Relaxed structures from a DFT study of SiHCl3 adsorbed on Ni-terminated δ-Ni2Si(100) (axes b < a < c) precovered with 22.9 Ni per nm²

They can include metastable forms and reference structures, such as a clean host or a free molecule. Learned potentials proposed many of the starting structures, and made any amorphous part.

A slab (Cl3HNi72Si25, net moment 9.9 μB), relaxed in rev-vdW-DF2 with the first 32 atoms held:
101
Lattice="10.2355 0 0 -0.551 10.2207 0 0 0 27.5" pbc="T T F"
Ni 0.311 1.679 6
Ni 7.85 4.234 6
Ni 5.154 6.789 6
Ni 2.457 9.344 6
Ni 4.737 0.949 6.646
Ni 2.041 3.504 6.646
Ni 9.58 6.059 6.646
Ni 6.883 8.614 6.646
Si 9.008 0.055 6.872
Si 6.311 2.61 6.872
Si 3.615 5.165 6.872
Si 0.918 7.72 6.872
Si 2.542 1.332 7.232
Si -0.155 3.887 7.232
Si 7.384 6.443 7.232
Si 4.687 8.998 7.232
Ni 8.507 2.226 7.459
Ni 5.81 4.782 7.459
Ni 3.114 7.337 7.459
Ni 0.417 9.892 7.459
Ni 6.777 0.401 8.104
Ni 4.081 2.956 8.104
Ni 1.384 5.511 8.104
Ni 8.923 8.067 8.104
Ni 0.762 2.154 8.508
Ni 8.3 4.709 8.508
Ni 5.604 7.264 8.508
Ni 2.907 9.819 8.508
Ni 9.268 0.329 9.154
Ni 6.571 2.884 9.154
Ni 3.874 5.439 9.154
Ni 1.178 7.994 9.154
Si 4.981 1.206 9.363
Si 2.284 3.761 9.363
Si 9.823 6.316 9.364
Si 7.127 8.871 9.363
Si 8.764 2.5 9.743
Si 6.07 5.053 9.743
Si 3.372 7.606 9.746
Si 0.672 10.164 9.746
Ni 2.788 1.594 10.023
Ni 0.092 4.149 10.024
Ni 7.632 6.703 10.024
Ni 4.935 9.258 10.023
Ni 7.222 0.869 10.546
Ni 4.524 3.426 10.546
Ni 1.825 5.973 10.55
Ni 9.36 8.531 10.55
Ni 0.34 1.717 10.974
Ni 7.883 4.269 10.977
Ni 5.19 6.82 10.974
Ni 2.491 9.38 10.967
Ni 4.725 0.936 11.644
Ni 2.032 3.498 11.647
Ni 9.575 6.055 11.648
Ni 6.878 8.605 11.647
Si 9.012 0.062 11.873
Si 6.315 2.614 11.864
Si 3.622 5.169 11.873
Si 0.923 7.726 11.859
Ni 8.54 2.267 12.33
Ni 5.848 4.817 12.33
Ni 3.15 7.376 12.308
Ni 0.454 9.93 12.308
Si -0.095 3.953 12.446
Si 7.446 6.506 12.446
Si 2.597 1.395 12.454
Si 4.747 9.056 12.454
Ni 6.877 0.512 12.957
Ni 4.186 3.061 12.957
Ni 1.507 5.63 12.995
Ni 9.035 8.195 12.995
Ni 0.578 1.963 13.486
Ni 8.119 4.517 13.489
Ni 5.423 7.07 13.486
Ni 2.728 9.631 13.479
Ni 9.18 0.248 14.126
Ni 6.494 2.803 14.121
Ni 3.799 5.347 14.126
Ni 1.096 7.908 14.1
Ni 4.894 1.114 14.286
Ni 2.205 3.657 14.277
Ni 9.731 6.219 14.253
Ni 7.027 8.786 14.277
Ni 0.013 4.058 14.743
Ni 7.546 6.62 14.743
Ni 2.703 1.494 14.766
Ni 8.688 2.422 14.796
Ni 5.996 4.973 14.796
Ni 3.294 7.522 14.751
Ni 4.84 9.167 14.766
Ni 0.593 10.082 14.751
Ni 7.065 0.71 15.28
Ni 4.374 3.26 15.28
Ni 1.663 5.816 15.338
Ni 9.213 8.362 15.338
H 1.992 8.853 16.968
Cl 1.619 6.003 17.636
Cl 9.401 8.328 17.636
Si 1.214 8.032 17.922
Cl 1.615 8.455 19.881

A slab (Cl3HNi72Si25, net moment 8.9 μB), relaxed in rev-vdW-DF2 with the first 32 atoms held:
101
Lattice="10.2355 0 0 -0.551 10.2207 0 0 0 27.5" pbc="T T F"
Ni 0.311 1.679 6
Ni 7.85 4.234 6
Ni 5.154 6.789 6
Ni 2.457 9.344 6
Ni 4.737 0.949 6.646
Ni 2.041 3.504 6.646
Ni 9.58 6.059 6.646
Ni 6.883 8.614 6.646
Si 9.008 0.055 6.872
Si 6.311 2.61 6.872
Si 3.615 5.165 6.872
Si 0.918 7.72 6.872
Si 2.542 1.332 7.232
Si -0.155 3.887 7.232
Si 7.384 6.443 7.232
Si 4.687 8.998 7.232
Ni 8.507 2.226 7.459
Ni 5.81 4.782 7.459
Ni 3.114 7.337 7.459
Ni 0.417 9.892 7.459
Ni 6.777 0.401 8.104
Ni 4.081 2.956 8.104
Ni 1.384 5.511 8.104
Ni 8.923 8.067 8.104
Ni 0.762 2.154 8.508
Ni 8.3 4.709 8.508
Ni 5.604 7.264 8.508
Ni 2.907 9.819 8.508
Ni 9.268 0.329 9.154
Ni 6.571 2.884 9.154
Ni 3.874 5.439 9.154
Ni 1.178 7.994 9.154
Si 4.99 1.202 9.368
Si 2.28 3.77 9.367
Si 9.826 6.309 9.364
Si 7.118 8.876 9.369
Si 6.067 5.055 9.729
Si 0.688 10.171 9.696
Si 8.769 2.494 9.76
Si 3.366 7.615 9.76
Ni 2.802 1.606 10.002
Ni 7.638 6.714 10.012
Ni 0.082 4.133 10.057
Ni 4.919 9.249 10.059
Ni 7.212 0.863 10.544
Ni 1.822 5.982 10.537
Ni 9.393 8.558 10.534
Ni 4.531 3.426 10.559
Ni 0.388 1.638 10.983
Ni 7.848 4.287 10.973
Ni 5.2 6.796 10.976
Ni 2.421 9.413 10.997
Ni 2.011 3.498 11.648
Ni 9.574 6.036 11.644
Ni 6.857 8.613 11.647
Ni 4.74 0.928 11.652
Si 9.026 0.047 11.86
Si 6.317 2.612 11.893
Si 3.611 5.17 11.872
Si 0.908 7.737 11.882
Ni 8.578 2.281 12.243
Ni 3.163 7.408 12.277
Si 2.568 1.353 12.371
Ni 5.812 4.792 12.373
Si 7.404 6.469 12.407
Si -0.081 3.976 12.539
Si 4.768 9.089 12.531
Ni 0.428 9.899 12.561
Ni 1.517 5.661 12.95
Ni 8.973 8.117 12.92
Ni 6.931 0.556 12.997
Ni 4.138 3.026 12.969
Ni 0.569 1.963 13.495
Ni 8.092 4.493 13.49
Ni 5.393 7.055 13.492
Ni 2.722 9.618 13.527
Ni 9.209 0.175 14.095
Ni 6.454 2.796 14.148
Ni 3.777 5.339 14.132
Ni 1.058 7.946 14.133
Ni 9.717 6.158 14.239
Ni 6.999 8.759 14.233
Ni 4.911 1.08 14.288
Ni 2.148 3.693 14.271
Ni 2.71 1.516 14.651
Ni 8.652 2.361 14.685
Ni 7.513 6.585 14.711
Ni -0.038 3.997 14.844
Ni 5.959 4.958 14.832
Ni 3.269 7.511 14.751
Ni 4.828 9.14 14.83
Ni 0.586 10.126 15.071
Ni 4.331 3.241 15.281
Ni 1.645 5.827 15.295
Ni 9.151 8.305 15.289
Ni 7.091 0.673 15.366
H 0.25 7.087 15.454
Si 9.024 9.394 17.134
Cl 0.95 0.653 17.262
Cl 7.831 0.47 17.495
Cl 9.165 8.456 18.982

A slab (Cl3HNi72Si25, net moment 9.9 μB), relaxed in rev-vdW-DF2 with the first 32 atoms held:
101
Lattice="10.2355 0 0 -0.551 10.2207 0 0 0 27.5" pbc="T T F"
Ni 0.311 1.679 6
Ni 7.85 4.234 6
Ni 5.154 6.789 6
Ni 2.457 9.344 6
Ni 4.737 0.949 6.646
Ni 2.041 3.504 6.646
Ni 9.58 6.059 6.646
Ni 6.883 8.614 6.646
Si 9.008 0.055 6.872
Si 6.311 2.61 6.872
Si 3.615 5.165 6.872
Si 0.918 7.72 6.872
Si 2.542 1.332 7.232
Si -0.155 3.887 7.232
Si 7.384 6.443 7.232
Si 4.687 8.998 7.232
Ni 8.507 2.226 7.459
Ni 5.81 4.782 7.459
Ni 3.114 7.337 7.459
Ni 0.417 9.892 7.459
Ni 6.777 0.401 8.104
Ni 4.081 2.956 8.104
Ni 1.384 5.511 8.104
Ni 8.923 8.067 8.104
Ni 0.762 2.154 8.508
Ni 8.3 4.709 8.508
Ni 5.604 7.264 8.508
Ni 2.907 9.819 8.508
Ni 9.268 0.329 9.154
Ni 6.571 2.884 9.154
Ni 3.874 5.439 9.154
Ni 1.178 7.994 9.154
Si 4.981 1.206 9.363
Si 2.285 3.761 9.363
Si 9.823 6.316 9.362
Si 7.126 8.872 9.363
Si 8.765 2.496 9.745
Si 6.066 5.054 9.746
Si 3.371 7.609 9.743
Si 0.676 10.164 9.743
Ni 2.789 1.592 10.024
Ni 0.093 4.148 10.021
Ni 7.631 6.704 10.022
Ni 4.934 9.259 10.023
Ni 1.829 5.98 10.547
Ni 9.367 8.536 10.546
Ni 7.22 0.863 10.55
Ni 4.518 3.423 10.55
Ni 0.344 1.711 10.975
Ni 7.883 4.268 10.967
Ni 5.183 6.824 10.975
Ni 2.489 9.378 10.976
Ni 4.732 0.943 11.646
Ni 2.036 3.494 11.646
Ni 9.568 6.047 11.644
Ni 6.873 8.609 11.646
Si 9.014 0.059 11.875
Si 6.317 2.615 11.857
Si 3.619 5.172 11.876
Si 0.921 7.723 11.868
Ni 8.542 2.265 12.319
Ni 5.847 4.819 12.318
Ni 3.147 7.375 12.328
Ni 0.454 9.928 12.327
Si 2.603 1.394 12.446
Si -0.096 3.944 12.447
Si 7.438 6.504 12.447
Si 4.746 9.061 12.445
Ni 6.896 0.519 12.992
Ni 4.192 3.082 12.992
Ni 1.484 5.619 12.959
Ni 9.026 8.172 12.958
Ni 0.58 1.959 13.487
Ni 8.122 4.521 13.477
Ni 5.419 7.072 13.487
Ni 2.722 9.624 13.489
Ni 9.187 0.241 14.129
Ni 6.49 2.797 14.098
Ni 3.791 5.353 14.13
Ni 1.099 7.912 14.125
Ni 4.887 1.106 14.249
Ni 2.19 3.672 14.28
Ni 9.736 6.225 14.286
Ni 7.043 8.771 14.279
Ni 2.701 1.503 14.743
Ni 4.85 9.165 14.742
Ni 8.685 2.415 14.764
Ni 0.002 4.057 14.756
Ni 5.989 4.969 14.763
Ni 7.544 6.608 14.757
Ni 3.293 7.527 14.794
Ni 0.597 10.082 14.794
Ni 7.046 0.709 15.335
Ni 4.376 3.241 15.335
Ni 1.673 5.817 15.28
Ni 9.212 8.371 15.28
Cl 6.924 0.786 17.642
Cl 4.467 3.133 17.643
Cl 7.71 4.067 17.756
Si 6.37 2.665 18.34
H 6.282 2.572 19.811

A slab (Cl3HNi72Si25, net moment 8.8 μB), relaxed in rev-vdW-DF2 with the first 32 atoms held:
101
Lattice="10.2355 0 0 -0.551 10.2207 0 0 0 27.5" pbc="T T F"
Ni 0.311 1.679 6
Ni 7.85 4.234 6
Ni 5.154 6.789 6
Ni 2.457 9.344 6
Ni 4.737 0.949 6.646
Ni 2.041 3.504 6.646
Ni 9.58 6.059 6.646
Ni 6.883 8.614 6.646
Si 9.008 0.055 6.872
Si 6.311 2.61 6.872
Si 3.615 5.165 6.872
Si 0.918 7.72 6.872
Si 2.542 1.332 7.232
Si -0.155 3.887 7.232
Si 7.384 6.443 7.232
Si 4.687 8.998 7.232
Ni 8.507 2.226 7.459
Ni 5.81 4.782 7.459
Ni 3.114 7.337 7.459
Ni 0.417 9.892 7.459
Ni 6.777 0.401 8.104
Ni 4.081 2.956 8.104
Ni 1.384 5.511 8.104
Ni 8.923 8.067 8.104
Ni 0.762 2.154 8.508
Ni 8.3 4.709 8.508
Ni 5.604 7.264 8.508
Ni 2.907 9.819 8.508
Ni 9.268 0.329 9.154
Ni 6.571 2.884 9.154
Ni 3.874 5.439 9.154
Ni 1.178 7.994 9.154
Si 4.967 1.212 9.386
Si 2.292 3.747 9.393
Si 9.819 6.327 9.375
Si 7.137 8.869 9.377
Si 8.758 2.507 9.717
Si 3.378 7.602 9.717
Si 6.076 5.062 9.757
Si 0.68 10.166 9.758
Ni 0.106 4.165 10.006
Ni 4.949 9.273 10.006
Ni 2.766 1.568 10.079
Ni 7.627 6.7 10.065
Ni 4.522 3.421 10.5
Ni 7.239 0.869 10.559
Ni 1.821 5.998 10.564
Ni 9.373 8.536 10.551
Ni 0.277 1.763 10.956
Ni 7.921 4.248 10.977
Ni 5.159 6.859 10.977
Ni 2.545 9.31 10.968
Ni 4.665 0.946 11.67
Ni 2.039 3.433 11.676
Ni 9.577 6.076 11.663
Ni 6.893 8.605 11.664
Si 6.301 2.607 11.842
Si 3.611 5.155 11.835
Si 9.028 0.078 11.905
Si 0.943 7.743 11.93
Ni 0.537 10.02 12.185
Ni 5.887 4.863 12.257
Ni 8.49 2.248 12.396
Si -0.128 3.924 12.378
Ni 3.137 7.32 12.407
Si 4.713 9.029 12.39
Si 7.491 6.552 12.551
Si 2.666 1.456 12.843
Ni 4.26 3.138 12.911
Ni 6.81 0.476 12.968
Ni 1.469 5.556 13.007
Ni 9.102 8.263 12.982
Ni 0.517 1.934 13.477
Ni 8.098 4.511 13.5
Ni 5.422 7.064 13.497
Ni 2.697 9.562 13.505
Ni 6.484 2.784 14.106
Ni 3.768 5.329 14.085
Ni 9.108 0.266 14.167
Ni 4.747 1.117 14.24
Ni 2.24 3.538 14.23
Ni 1.121 7.818 14.191
Ni 9.691 6.225 14.274
Ni 7.034 8.754 14.287
Ni 0.533 10.006 14.62
Ni 0.027 4.05 14.654
Ni 5.957 4.96 14.746
Ni 4.829 9.165 14.694
Ni 8.678 2.439 14.851
Ni 7.513 6.592 14.856
Ni 3.313 7.484 14.859
Ni 2.594 1.4 15.205
Ni 6.982 0.714 15.29
Ni 4.37 3.256 15.32
Ni 9.189 8.352 15.31
H 5.67 1.983 15.443
Ni 1.665 5.713 15.36
Si 3.284 3.432 17.171
Cl 1.784 1.847 17.36
Cl 2.014 5.196 17.523
Cl 4.245 3.311 19.011

A slab (Cl3HNi72Si25, net moment 10 μB), relaxed in rev-vdW-DF2 with the first 32 atoms held:
101
Lattice="10.2355 0 0 -0.551 10.2207 0 0 0 27.5" pbc="T T F"
Ni 0.311 1.679 6
Ni 7.85 4.234 6
Ni 5.154 6.789 6
Ni 2.457 9.344 6
Ni 4.737 0.949 6.646
Ni 2.041 3.504 6.646
Ni 9.58 6.059 6.646
Ni 6.883 8.614 6.646
Si 9.008 0.055 6.872
Si 6.311 2.61 6.872
Si 3.615 5.165 6.872
Si 0.918 7.72 6.872
Si 2.542 1.332 7.232
Si -0.155 3.887 7.232
Si 7.384 6.443 7.232
Si 4.687 8.998 7.232
Ni 8.507 2.226 7.459
Ni 5.81 4.782 7.459
Ni 3.114 7.337 7.459
Ni 0.417 9.892 7.459
Ni 6.777 0.401 8.104
Ni 4.081 2.956 8.104
Ni 1.384 5.511 8.104
Ni 8.923 8.067 8.104
Ni 0.762 2.154 8.508
Ni 8.3 4.709 8.508
Ni 5.604 7.264 8.508
Ni 2.907 9.819 8.508
Ni 9.268 0.329 9.154
Ni 6.571 2.884 9.154
Ni 3.874 5.439 9.154
Ni 1.178 7.994 9.154
Si 4.981 1.206 9.363
Si 2.285 3.761 9.362
Si 9.823 6.317 9.363
Si 7.126 8.871 9.362
Si 8.765 2.498 9.743
Si 6.067 5.051 9.746
Si 3.369 7.608 9.746
Si 0.674 10.165 9.743
Ni 2.789 1.593 10.021
Ni 0.093 4.149 10.021
Ni 7.63 6.702 10.024
Ni 4.933 9.258 10.024
Ni 7.22 0.87 10.545
Ni 9.367 8.534 10.545
Ni 4.521 3.419 10.552
Ni 1.823 5.976 10.552
Ni 0.345 1.714 10.976
Ni 7.884 4.264 10.975
Ni 5.184 6.822 10.97
Ni 2.486 9.38 10.975
Ni 4.728 0.94 11.645
Ni 2.037 3.5 11.646
Ni 9.572 6.05 11.645
Ni 6.869 8.6 11.643
Si 9.01 0.057 11.864
Si 6.317 2.613 11.874
Si 3.619 5.17 11.868
Si 0.921 7.726 11.874
Ni 8.543 2.261 12.327
Ni 5.846 4.818 12.316
Ni 3.148 7.374 12.316
Ni 0.449 9.93 12.327
Si 2.598 1.394 12.435
Si -0.097 3.947 12.435
Si 7.441 6.5 12.456
Si 4.742 9.058 12.456
Ni 6.883 0.505 12.955
Ni 4.199 3.07 12.996
Ni 1.492 5.636 12.996
Ni 9.021 8.178 12.955
Ni 0.578 1.96 13.488
Ni 8.116 4.514 13.487
Ni 5.42 7.07 13.483
Ni 2.722 9.625 13.487
Ni 9.19 0.247 14.122
Ni 6.493 2.792 14.127
Ni 3.788 5.348 14.111
Ni 1.09 7.912 14.127
Ni 4.905 1.097 14.275
Ni 2.189 3.66 14.252
Ni 9.719 6.234 14.275
Ni 7.038 8.778 14.279
Ni 2.713 1.496 14.728
Ni 0 4.067 14.728
Ni 8.691 2.417 14.795
Ni 5.984 4.964 14.765
Ni 7.531 6.61 14.769
Ni 3.286 7.52 14.765
Ni 4.847 9.153 14.769
Ni 0.597 10.086 14.795
Ni 7.071 0.702 15.279
Ni 4.355 3.253 15.339
Ni 1.665 5.801 15.339
Ni 9.208 8.376 15.279
H 1.432 2.861 17.157
Cl 4.289 3.417 17.637
Cl 1.833 5.744 17.637
Si 2.26 3.735 18.011
Cl 1.965 3.424 20.009
